Formula	Symmetry	Case	Theory	Remark	Result
cubic AlAuScLi	F-43m	-	DFT (PBEsol)	-	electron effective mass 0.83 mₑ
hexagonal SnZnCa	P6_3/mmc	lattice fixed to that of BaZnSn	DFT (r2SCAN)	-	out-of-plane (c-axis) ρλ product 91.38 10⁻¹⁶ Ω m²
CdHgZn2Te4	Cm	+2% uniaxial strain along [100]	hybrid DFT (HSE06)	-	calculated bandgap energy 1.2 eV
orthorhombic TeSeO4	C222_1	-	r²SCAN+D3(BJ)-ATM	-	electron effective mass 1.64 mₑ
orthorhombic AlTa	Cmcm	-	hybrid DFT (HSE06)	-	lowest optical-branch frequency at the BZ center (negative for an imaginary mode) 59.25 cm^-1
orthorhombic Zn3TiSc2	Cmmm	-	HSE03	-	calculated bandgap energy 0.0 eV
tetragonal GaLa3O	P4/mmm	-	WC	-	D(E) averaged from about 0.2 eV below to about 0.2 eV above E_F 0.990 states/eV per atom
tetragonal Ti2Zr3Al	P4/mmm	-	DFT (r2SCAN)	doubtful	bulk resistivity at room temperature 94 μΩ·cm
monoclinic TaRbSCl4	C2	(010)-plane biaxial strain: -2%	DFT (PBEsol)	-	calculated minimum direct band gap 2.454 eV
orthorhombic Ag2GeS2Te	Cmc2_1	-	DFT (r2SCAN)	-	lowest optical-branch frequency at the BZ center (negative for an imaginary mode) 24.77 cm^-1
Nb3Zn2In	P4/mmm	-	MACE-MPA-0 (machine-learned potential)	-	E_form 0.0 eV per atom
orthorhombic Pd3Cs2Se4	Fmmm	-	AM05	-	cell volume per atom 30 Å^3/atom
tetragonal ZrTiGe2As2	P4mm	-	RPA@r²SCAN	doubtful: it includes the strain energy of another functional's geometry	E_form -0.7 eV per atom
Cd8S5Te3	P3m1	-	hybrid DFT (HSE06)	-	calculated bandgap energy 0.7 eV
AlSiCN	P3m1	at 8 GPa	DFT (PBEsol)	-	cell volume per atom 10 Å^3/atom
Li2CdSiS2Te2	Fmm2	-	r²SCAN+D3(BJ)	-	cell volume per atom 25 Å^3/atom